Computed values

In4AlP2As3 (space group R3m), (11-20) surface, 4.2 Å film
functional: r2SCAN
electron affinity (EA): 3.53 eV